| compound | symmetry | method | remark | result |
|---|---|---|---|---|
| Ba2Te3O10 | No. 12 | r2SCAN | - | first-order pressure coefficient of the electronic gap -172 meV/GPa |
| perovskite ErVO3 | - | r2SCAN+U | 4f levels left out; 4f moments left out | first-order pressure coefficient of the electronic gap -10.8 meV/GPa; calculated slope of E_g versus the natural logarithm of volume 2.21 eV; calculated direct-gap volume deformation potential a_V 2.05 eV; log-log slope of magnetic moment versus volume 0.13 |